Simulation summary

Compound  Space group  Case  Functional  Remark  Result
ZnO (wurtzite), Ca content 25% of cation sites  -  (0001) thin film under -1% biaxial strain, one quasirandom Zn₃₆Ca₁₂O₄₈ supercell  r2SCAN meta-GGA  the same calculation in r2SCAN+rVV10 missed its lab check  optical permittivity perpendicular to c 3.89; optical permittivity along c 3.93
Cd₃Y  Cmcm, #63  at the r2SCAN equilibrium geometry, lattice constants ordered c < a < b  HSE06 hybrid DFT  -  mean Fermi velocity 7.85 ×10⁵ m/s
interstitial H near the interface of monoclinic HfO2(001) on amorphous SiO2  -  5.6 Å into the monoclinic HfO2 from interface 2, bonded to 1 O at charge +1, bonded to 3 Hf at charge -1  HISS  one site in one model; a metastable level in HSE06; the H stays a proton, with its electrons on the stack's own atoms; its depth differs with its charge; the same calculation in HSE06 missed its lab check  transition level above valence band of monoclinic HfO2 (0/-1) 3.07 eV
solid ZrF₄  C2/c  etch reaction ZrF4(s) + 3 CH4(g) → ZrF(CH3)3(g) + 3 HF(g)  RPBE//r²SCAN+rVV10  only r2SCAN+rVV10 has a lab check's verdict  overall reaction energy per atom removed 7.63 eV
LaAl₂  Fd-3m, #227  exchange of a host La atom with a neighboring La vacancy, jump vector (0.25, 0.25, 0.25) in fractional coordinates, jump length 3.52 Å  LAK + a wind-force scattering model  the same calculation in r2SCAN missed its lab check; its sign is often wrong in transition metals  electron-wind coefficient K, the wind's effective charge times the resistivity (negative if pushed along the electron flow) (current along the jump) -154 μΩ cm
sodium–scandium neutral-atom pair in isolation  -  state: lowest found, energy reference: free atoms  scalar-relativistic LDA  not checked against measurements  interaction energy (0.4 Å apart) 1049.3 eV; interaction energy (0.45 Å apart) 759.4 eV; interaction energy (0.5 Å apart) 552.3 eV; interaction energy (0.6 Å apart) 309.5 eV; interaction energy (0.7 Å apart) 187.7 eV; interaction energy (0.8 Å apart) 122.4 eV
bare (100) face of TiN  -  reaction Hf(NMe2)4 → C8H23HfN4* + H* (by C-H scission, with the H going to the surface's N; Hf(NMe2)4 = tetrakis(dimethylamido)hafnium), slab cell with a surface area of 1.16 nm²  r²SCAN+rVV10  -  length of the new H-N bond in the product 1.04 Å
gas-phase dissociation As(OEt)3 → As(OEt)2 + OEt  -  -  r²SCAN-D4//ωB97X-D3(BJ)  not checked against measurements; a structure keeps a stray imaginary mode  bond dissociation energy at 0 K 3.08 eV
Ti(CH₃CH(CH₃)O)* on Si/Ti-terminated Ti₅Si₃(0001)  -  -  rev-vdW-DF2  the program warned about an electronic state  shortest bond from adsorbate Ti to surface Ti 2.55 Å; shortest bond from adsorbate Ti to surface Si 2.59 Å; shortest bond from adsorbate O to surface Ti 2.02 Å; C-C bond length within the adsorbate 1.52 Å; Ti-O bond length within the adsorbate 2.02 Å; C-O bond length within the adsorbate 1.45 Å
gallium monophosphide  -  Ti substitutional on Ga, most favourable atomic arrangement for each defect charge  r2SCAN meta-GGA  not checked against measurements  relaxation volume (charge -1, Fermi level at the valence band top) 6.2 Å³; relaxation volume (charge -1, Fermi level at the conduction band bottom) 9.2 Å³; slope of the formation energy with tensile biaxial strain in the (001) plane (charge -1, Fermi level at the valence band top) -39 meV/%; slope of the formation energy with tensile strain under uniaxial stress along [110] (charge -1, Fermi level at the valence band top) -19 meV/%
free-standing (101) slab of polar orthorhombic (Pca21) Hf₀.₅Zr₀.₅O₂ with 6 cation layers  -  P ∥ c, alt. Hf/Zr planes, F⁻ ads. on (+) face, O swapped for F on (−) face, 1 each per 37 Å²  r²SCAN+rVV10  not checked against measurements  change from the bulk in the spacing between cation layers 1 and 2 (counted from the polarization's positive face) -10.0 %; change from the bulk in the spacing between cation layers 2 and 3 (counted from the polarization's positive face) 4.4 %; change from the bulk in the spacing between cation layers 3 and 4 (counted from the polarization's positive face) -4.4 %; change from the bulk in the spacing between cation layers 4 and 5 (counted from the polarization's positive face) 7.1 %; change from the bulk in the spacing between cation layers 5 and 6 (counted from the polarization's positive face) -10.1 %
low-density non-crystalline InGaZnO₄ (mass density 5.53 g/cm³)  -  O atom (neighbours Ga at 1.84 Å (which has 4 O), Ga at 1.85 Å (4 O), Zn at 2.05 Å (5 O); 3.44 Å from the defect) at an O vacancy (charge 0; the missing O was bonded to 2 In and 1 Ga; nearest metals In at 1.5 Å, In at 2.0 Å, Ga at 2.9 Å, Ga at 3.2 Å and In at 3.2 Å)  LAK with a full core hole on r²SCAN geometries  such values missed their lab check; a learned potential made the glass  shift of the onset of the O K-edge absorption (relative to the same atom without the defect) -0.13 eV; shift of the centroid of the O K-edge absorption (relative to the same atom without the defect) -0.07 eV
the gas-phase dissociation TaCl2(OMe) → TaCl2 + OCH3  -  -  r²SCAN-D4//ωB97X-D3(BJ)  not checked against measurements; a ground state's spin is unsure  bond dissociation energy at 0 K 4.92 eV
amorphous In-Ga-Zn-O (In:Ga:Zn = 3:1:1)  -  In atom (bonded to 6 O; to 5 O without the defect; 2.94 Å from the defect) at interstitial H (charge +1; as a hydroxyl; nearest metals In at 2.5 Å, In at 2.8 Å, In at 2.9 Å, In at 3.1 Å and In at 3.1 Å)  LAK on r²SCAN geometries  such values missed their lab check, which had only other elements; a learned potential made the glass  quadrupole coupling C_Q of ¹¹⁵In -349 MHz
α-cristobalite SiO₂ (101) with silanol number αOH = 4.9 nm⁻² (single silanols)  -  Si atom (in C8H11O2Si; bonded to 2 O and C, and to O of the surface) of the adsorbed product of the step O-H* + SiPh(OMe)3 → O-SiPh(OMe)2* + MeOH, adsorbed at an areal density of 0.61/nm²  PBEsol ΔSCF on r²SCAN+rVV10 geometries  its lab check passed, but had no case like this; the product may have lower forms  core-level Si 2p3/2 binding energy (from the vacuum level of the adsorbate-free surface, calibrated to one measured line) 107.73 eV; core-level Si 2p3/2 binding-energy shift (relative to the substrate's own line) -0.67 eV
clean tungsten (110) surface  -  reaction W-[C2H6Si]* + HfCl4 → W-HfCl3* + [C2H6Si]Cl* at a full inhibitor layer of dichlorodimethylsilane (bound by SiMe2Cl2 → SiC2H6* + 2 Cl*; 2.0 per nm²), surface cell area 1.48 nm², p = 10 Pa  transition-state theory on r²SCAN+rVV10  not checked against measurements; from a constrained structure, not a true saddle; the product can fall back, so it assumes a further step that takes 1 s; with estimated vibrations  log10 of the net rate per site in s⁻¹, ignoring competing reactions (150 °C) -23.8; log10 of the net rate per site in s⁻¹, ignoring competing reactions (250 °C) -21.9; log10 of the net rate per site in s⁻¹, ignoring competing reactions (350 °C) -20.6